DFT results

DFT (r2SCAN) gives a pair of boron and hydrogen interstitials in Ru (space group P63/mmc, hexagonal) (supercell: 96 sites, separation: 2.72 Å, shared host neighbors: 2, Ru neighbors: 6 for B, 6 for H) an excess relaxation volume of the pair over the two separated defects combined of -0.1 Å^3, a largest displacement among the host lattice atoms of 0.13 angstrom, a QTAIM atomic charge q(B) of -0.04 e, a shortest boron-ruthenium distance of 2.02 angstrom, a QTAIM atomic charge q(H) of -0.20 e and a shortest hydrogen-ruthenium distance of 1.92 angstrom.

DFT (r2SCAN) gives the Zn-H pair (Zn on Cu's site and interstitial H) in Cu (space group Fm-3m) (108-site supercell, 3.10 Å apart, sharing 3 host neighbours, H beside 6 Cu) an excess relaxation volume of the pair over the two separated defects combined of -0.1 Å^3, a largest displacement among the host lattice atoms of 0.05 angstrom, a QTAIM atomic charge q(Zn) of 0.27 e, a shortest zinc-copper distance of 2.54 angstrom, a Zn off-site displacement of 0.01 angstrom and a QTAIM atomic charge q(H) of -0.28 e.

DFT (r2SCAN) predicts that the B-N pair (interstitial B and interstitial N) in Mo (space group Im-3m) (108-site supercell, 2.86 Å apart, sharing 2 host neighbours, B beside 6 Mo, N beside 6 Mo) has an excess relaxation volume of the pair over the two separated defects combined of -0.8 Å^3, a largest displacement among the host lattice atoms of 0.45 angstrom, a QTAIM atomic charge q(B) of -0.98 e, a shortest boron-molybdenum distance of 2.00 angstrom, a QTAIM atomic charge q(N) of -1.49 e and a shortest nitrogen-molybdenum distance of 1.96 angstrom.

DFT (r2SCAN) predicts that the Pt_Ni–O_Ni pair (with O off-center) in NiSi (space group Pnma, orthorhombic) (MnP-type, 96-site supercell, r = 3.40 Å (lattice-site spacing 4.18 Å), sharing 1 host neighbour(s), O beside 3 Si atoms) has an excess relaxation volume of the pair over the two separated defects combined of -0.4 Å^3, a largest displacement among the host lattice atoms of 0.39 angstrom, a QTAIM atomic charge q(Pt) of -1.56 e, a shortest platinum-silicon distance of 2.38 angstrom, a Pt off-site displacement of 0.09 angstrom and a QTAIM atomic charge q(O) of -1.74 e.